Calculated properties

When Pt2 Sn3 (#194) (crystal structure from r2SCAN) is calculated with DFT-PBEsol, the mean Fermi velocity is 9.03 ×10⁵ m/s.
We ran binary-encounter-Bethe (BEB) theory on Hartree-Fock orbitals with an ωB97M-V threshold on gaseous SiHFBr2 (name: dibromofluorosilane) (remark: not checked against measurements) and found that its total electron-impact ionization cross section at 100 eV is 10.6 Å², its total electron-impact ionization cross section at 200 eV is 8.25 Å², its total electron-impact ionization cross section at 500 eV is 4.79 Å² and its total electron-impact ionization cross section at 1000 eV is 2.89 Å².
When an O atom (neighbours Ga at 1.94 Å (which has 5 O), Zn at 2.01 Å (4 O), In at 2.06 Å (4 O); 2.79 Å from the defect) at an O vacancy (charge 0; the missing O was bonded to 1 Ga and 2 Zn; nearest metals Ga at 1.4 Å, Zn at 1.8 Å, Zn at 1.9 Å, Ga at 2.9 Å and Ga at 3.0 Å) in amorphous phase of InGaZnO$_4$ (3 K/ps quench) is calculated with HSE06 on r2SCAN geometries (remark: such values missed their lab check; a learned potential made the glass; the sign means little, as η is near 1), the quadrupole coupling C_Q of ¹⁷O is 4.76 MHz and the field-gradient asymmetry η is 0.97.
We ran r2SCAN+rVV10 on a free-standing (100) film of 6 cation layers cut from polar orthorhombic (Pca21) Hf0.5Zr0.5O2 (polar axis c, Hf and Zr in alternate planes, at -3% biaxial strain, bare) (remark: not checked against measurements) and found that its mean cation Bader charge in cation layer 1 (counted from the polarization's positive face) is 2.58 e, its mean cation Bader charge in cation layer 2 (counted from the polarization's positive face) is 2.65 e, its mean cation Bader charge in cation layer 3 (counted from the polarization's positive face) is 2.66 e, its mean cation Bader charge in cation layer 4 (counted from the polarization's positive face) is 2.66 e, its mean cation Bader charge in cation layer 5 (counted from the polarization's positive face) is 2.65 e and its mean cation Bader charge in cation layer 6 (counted from the polarization's positive face) is 2.58 e.